DFT results

1. B4C2Sn [R3m]: r2SCAN+rVV10 average DOS within approximately ±0.2 eV of the Fermi level 0.151 states/eV per atom